Calculated properties

Crystal & Case & Theory & Result \\
\hline
gaseous PdI & name: palladium monoiodide & ωB97M-V//ωB97X-D3(BJ) & Pd 4d share of the extra electron's orbital in the relaxed anion 67 %; I 5p share of the extra electron's orbital in the relaxed anion 21 %; Pd 5s share of the extra electron's orbital in the relaxed anion 8 %; share of the extra electron's orbital in the relaxed anion that lies outside the free atoms' occupied shells 4 %; root-mean-square radius of the extra electron's orbital in the relaxed anion 1.6 Å \\
gaseous PdCl & name: palladium monochloride & ωB97M-V//ωB97X-D3(BJ) & Pd 4d share of the extra electron's orbital in the relaxed anion 71 %; Cl 3p share of the extra electron's orbital in the relaxed anion 14 %; Pd 5s share of the extra electron's orbital in the relaxed anion 9 %; share of the extra electron's orbital in the relaxed anion that lies outside the free atoms' occupied shells 6 %; root-mean-square radius of the extra electron's orbital in the relaxed anion 1.5 Å \\
gaseous Pd(O2CH)2 & name: bis(formato)palladium & ωB97M-V//ωB97X-D3(BJ) & Pd 4d share of the extra electron's orbital in the relaxed anion 66 %; O 2p share of the extra electron's orbital in the relaxed anion 29 %; root-mean-square radius of the extra electron's orbital in the relaxed anion 1.6 Å \\